Simulation summary

Within rev-vdW-DF2, the sublimation Hf2(C6H15NSi)2(NMe2)4(s) → Hf2(C6H15NSi)2(NMe2)4(g) (C6H15NSi has SMILES CC(C)(C)[Si](C)(C)[N-2]) (P21/c molecular crystal with 2 formula units in the primitive unit cell) (remark: this method missed its lab check on differences between like compounds; probably too high, as the crystal has no thermal expansion or disorder) is found to have a Δ_subS at 298 K and 1 bar of 293 J/(mol K).
Within ωB97M-V//r2SCAN+rVV10, the reaction NH3(g) → NH2* + H* (dissociative adsorption) at two top atoms that face each other across a trough (bare Si and bare Si) on H/Si(110) surface, H-covered everywhere but the reaction site (surface supercell of 1.25 nm²) (remark: not checked against measurements) is found to have an adsorption energy of the reactant before it reacts (negative values mean binding) of -1.87 eV and a reaction energy from separated reactants to product of -2.87 eV.
Cd diffusing by the vacancy mechanism in AlSc in Pm-3m (replacing aluminum, with an aluminum-site vacancy as its partner) was studied in PBEsol on r2SCAN geometries (remark: not checked against measurements; the whole cell distorts, so it may depend on the cell's size; an upper bound; activation energies built on it missed their lab check), where its 3D migration barrier equals 2.62 eV and its highest transition-state energy among the impurity hops, referenced to the ground-state impurity–vacancy complex equals 2.42 eV.
Within r2SCAN+rVV10//rev-vdW-DF2, the reaction Al(acac)(CH3)* → Al(acac)* + CH3* on Al/Cu-terminated η2-CuAl(001) (axes b < c < a) (acac: acetylacetonate) (remark: the same calculation in rev-vdW-DF2 missed its lab check; the barrier may be too low, as DFT didn't follow the whole path; a much lower path may exist) is found to have a reaction barrier measured from the adsorbed reactant of 1.84 eV.
an extra Ta atom in amorphous Ru46W28N26 (relaxed from the largest voids, mean over sites) was studied in r2SCAN meta-GGA (remark: this method missed its lab check; a learned potential made the glass; some hops end in hardly any well; the glass settled further at some sites; single hops understate the barrier to diffusion), where its lowest hopping barrier (single jump) equals 1.41 eV and its E_sol at the saddle point of the easiest hop, referenced to bulk Ta equals 0.46 eV.
The reaction H2S(g) → S(surface) + H2(g) on rearranged form of bare C54-TiSi2(001), after adsorbing 5.1 S per nm² (1.57 nm² cell) was studied in r2SCAN+rVV10 (remark: not checked against measurements; a rebuilt layer, which a real surface needn't reach), where its mean ΔE_rxn from zero up to this coverage equals -2.00 eV.
A Ga atom (bonded to 4 O; 3.87 Å from the defect) at interstitial H (charge +1; as a hydroxyl; nearest metals Ga at 2.4 Å, Zn at 2.5 Å, Zn at 2.6 Å, Ga at 2.8 Å and Ga at 3.1 Å) in amorphous Ga-Zn oxide (Ga:Zn = 2:1) was studied in LAK on r2SCAN geometries (remark: such values missed their lab check; a learned potential made the glass), where its NQCC C_Q for Ga-71 equals 23.3 MHz.
Within LAK on r2SCAN geometries, carbon-doped c-BN (F-43m) (C on 3.12% of N sites, 2.7×10²¹ C atoms per cm³) (periodically repeated neutral impurity with -43m point symmetry, at the pure host's r2SCAN lattice constants, SOC not included) (remark: not checked against measurements; another form is close in energy, and other methods may prefer it) is found to have a VBM position above EF in the charged, jellium-compensated undoped cell with the same hole count of 0.326 eV.
Within r2SCAN+rVV10, the reaction O-H* + O-ZnCl* → (O)2Zn* + HCl (later ligand exchange; following O-H* + ZnCl2 → O-ZnCl* + HCl; the grafted Zn is bonded to one O and one OH of the surface) on a-SiO2 surface, OH coverage 4.1 nm⁻² (surface supercell of 1.45 nm²) (remark: one patch of a glass that a learned potential made; the saddle may be that of another motion) is found to have a d(H–Cl) at the TS (bond formed) of 1.29 Å, a d(Zn–O) at the TS (bond formed) of 1.88 Å, a d(O–H) at the TS (bond cleaved) of 2.89 Å, a d(Zn–Cl) at the TS (bond cleaved) of 2.61 Å and a lower-bound estimate of the transition structure's imaginary frequency of 230 1/cm.
Within harmonic transition-state theory on r2SCAN+rVV10//rev-vdW-DF2, the reaction Mo((CH3)3CNH)((CH3)3CN)N* + H* → Mo((CH3)3CN)N* + (CH3)3CNH2* on Mo/N-terminated β-Mo2N(001) (remark: the same calculation in rev-vdW-DF2 missed its lab check on barriers; the barrier may be far too high, as the path may not begin at the reactant's lowest pose; only an estimate, as no saddle converged) is found to have a lg(kf/s⁻¹) at 200 °C, site-normalised, unit coverages of -7.1, a lg(kf/s⁻¹) at 300 °C, site-normalised, unit coverages of -3.3 and a lg(kf/s⁻¹) at 400 °C, site-normalised, unit coverages of -0.6.
an isolated Ru atom adsorbed at the B-type ledge of Hf(0001) (triangular microfacet geometry) was studied in DFT (PBEsol) (remark: the same calculation in r2SCAN+rVV10 missed its lab check on metal adatoms; the adatom is metastable, as it's lower once it enters or rearranges the surface), where its adatom adsorption energy at the lower step edge, referenced to the isolated atom (negative if bound) equals -8.417 eV.
Within RPBE on r2SCAN geometries, the recoil ejection of S from the surface of single WS2 sheet (S on top of the slab, bound to the surface by 3 S-W bonds, kicked 50° off the outward normal along a random unobstructed azimuth, 1.39 nm² lateral cell, 0 K) (remark: not checked against measurements) is found to have a neutral S removal energy at frozen geometry of 5.58 eV.
Within harmonic transition-state theory on optB88-vdW//rev-vdW-DF2, surface decomposition of Si2Cl6* to SiCl2SiCl3* + Cl* on the Si termination of Mo5Si3(110) (remark: the same calculation in rev-vdW-DF2 missed its lab check on barriers) is found to have a log10 k_fwd (s⁻¹) at 200 °C of 8.9, a log10 k_fwd (s⁻¹) at 300 °C of 9.4, a log10 k_fwd (s⁻¹) at 400 °C of 9.8, a log10 of the backward rate constant in site⁻¹ s⁻¹ at 300 °C and unit coverages of -6.3 and a log10 of the reactive sticking probability at 300 °C of -1.8.
The P–Y complex (P_{Ge}–Y_{Ge}) in α-quartz GeO2 (charge +1, spin 1/2, about C1 symmetry, nucleus: Y with 6 O at 2.04 to 3.00 Å, part of the defect, 2.48 Å from the atom with the most spin) was studied in DD-PBE0 on HSE06 geometries (remark: a lower, rearranged state exists), where its atomic spin population (Voronoi partitioning) equals -0.006 electrons.
the product complex of the gas-phase ligand exchange Nb(N(CH3)2)5 + BH3 → NbH(N(CH3)2)4 + BH2N(CH3)2 (in the singlet electronic state) was studied in ωB97M-V//ωB97X-D3(BJ) (remark: not checked against measurements), where its enthalpy relative to the separated reactants at 298 K equals -177.5 kJ mol⁻¹.
Within r2SCAN+rVV10, SiMe3(OMe) adsorbed on bare monoclinic ZrO2(-111) (coverage 0.75 per nm², reacted: split into SiC3H9 (on O) and CH3O (on Zr), 1 Si-O bond opened) (remark: not checked against measurements; other products may be lower) is found to have a reactive adsorption energy relative to the gas-phase molecule (negative = exothermic) of -2.27 eV.
the gas-phase protolysis Pt(acac)2 + (CH3)3CNH2 → Pt((CH3)3CNH)(acac) + Hacac (Hacac: acetylacetone (enol), acac: acetylacetonate) was studied in PBE0-D3(BJ)//ωB97X-D3(BJ) (remark: the same calculation in ωB97M-V missed its lab check on transition metals' reaction enthalpies), where its ΔH of reaction at 298 K equals 138.2 kJ mol⁻¹.
Within HSE06 ΔSCF on r2SCAN geometries, the Li–P complex (Li_{Ga}–P_{N}) in GaN (charge -2, atom: Ga with 3 N at 1.96 Å and 1 P at 2.19 Å, 2.2 Å from the defect) (remark: such values missed their lab check, which had only other elements) is found to have a Ga 2p XPS chemical shift relative to the defect-free host of -1.04 eV.
The Ga–Mg complex (Ga_{Al}–Mg_{Al}) in α-Al2O3 in R-3c (charge +1, spin 1, about C1 symmetry, nucleus: O with 3 Al at 1.83 to 1.92 Å and 1 Mg at 1.96 Å, 4.24 Å from the atom with the most spin) was studied in HSE06 hybrid DFT, where its ¹⁷O Fermi contact term equals -5.42 MHz, its anisotropic ¹⁷O hyperfine coupling constant b (A∥ = a + 2b) equals -7.63 MHz, its atomic spin population (Voronoi partitioning) equals 0.085 electrons, its integrated s spin density inside the atomic PAW sphere equals 0.002 electrons and its net p-electron spin within the atom's projector augmented-wave sphere equals 0.076 electrons.
Ga-on-Al substitution close to the Al2O3/GaN(0001) heterointerface (4.9 Å deep in a-Al2O3 on N-face GaN (000-1), interface 2, 5 O neighbours) was studied in HISS (remark: one site in one model; shallow levels aren't counted), where its sole stable charge state within the GaN band gap equals 0.00 e.
a wurtzite-phase Al0.67Sc0.33N(0001) layer between two platinum (111) contacts held at the same potential (8 cation planes thick, ordered alloy with zigzag chains of the rarer cation, fcc Pt strained to fit the film, abrupt single-domain model, polarized from bottom to top, with one added H atom in the layer of cation plane 2 from the bottom, one per 55 Å², neutral cell) was studied in r2SCAN+rVV10 (remark: not checked against measurements), where its defect formation energy of the additional H, from H2 at 0 K, without corrections equals 0.24 eV, its electrons transferred from defect to bottom-electrode atoms (Bader) equals 0.26, its electron donation from the defect to the top electrode (TE) atoms by Bader partitioning equals 0.07 and its Bader charge of the added H equals 0.34 e.
Within RPBE//rev-vdW-DF2, the reaction Rh(EtCp)(chd)* → Rh(chd)* + (EtCp)* on Rh(111) precovered with 10.2 H per nm² (1.57 nm² cell, chd: 1,3-cyclohexadiene) (remark: the clean surface's value is doubtful; DFT didn't follow the whole path; the saddle is mainly another motion than the bond's breaking) is found to have a coverage-induced shift of the transition-state energy from its clean-surface value, both relative to the gas phase of 0.48 eV.
Within ωB97M-V//r2SCAN+rVV10, the etch reaction SnO2(s) + 4 CF3COOH(g) → Sn(CF3COO)4(g) + 2 H2O(g) of periodic bulk crystal of SnO2 in P42/mnm (remark: only r2SCAN+rVV10 has a lab check's verdict) is found to have a total reaction energy per atom removed of 0.80 eV.
Within r2SCAN meta-GGA, O on C's site with added H near the interface of nitrided SiO2 on the polar faces of 4H-SiC (3.3 Å deep on the 4H-SiC side of interface 1, nitrided SiO2/Si-face 4H-SiC(0001)) (remark: one site in one model; a metastable level in HSE06; the same calculation in HSE06 missed its lab check) is found to have an E(+3/+2) − EV in terms of the 4H-SiC valence band edge of 1.11 eV.